Computed values

Within HSE06 hybrid DFT, Po2 Rb3 Se1 Ta1 Te1 (Cm) (remark: doubtful: it includes the strain energy of another functional's geometry) is found to have an enthalpy of mixing ΔH_mix from the Fmm2 end members Rb3TaSe2Po2 and Rb3TaTe2Po2 of -2.396 meV/atom.